Calculated properties

* Hf3Zr3PtSb2 (space group P-62m): TPSS (remark: doubtful: it includes the strain energy of another functional's geometry) formation energy from the elements -0.75 eV/atom
* Ni2Ta (space group Cmmm, no. 65): WC (remark: doubtful: it includes the strain energy of another functional's geometry) formation energy from the elements -0.17 eV/atom
* TlBiAg2Se4 (space group C2/m, no. 12): rMS-RPBEl (remark: doubtful: it includes the strain energy of another functional's geometry) formation energy from the elements -0.10 eV/atom
* Cu9IrAg2Ni3 (space group Cm, no. 8): PBEsol formation energy from the elements 0.17 eV/atom
* In12AuPtSr2 (space group I4/mmm, no. 139): AM05 formation energy from the elements -0.31 eV/atom
* C20H14N2O2 (space group P-1, no. 2): rVV10 formation energy from the elements -0.17 eV/atom
* WGa3Sc3O12 (space group R3, no. 146): HSE06 formation energy from the elements -2.67 eV/atom
* In3PAs2 (space group P4/mmm): OFR2 (remark: doubtful: it includes the strain energy of another functional's geometry) formation energy from the elements 0.20 eV/atom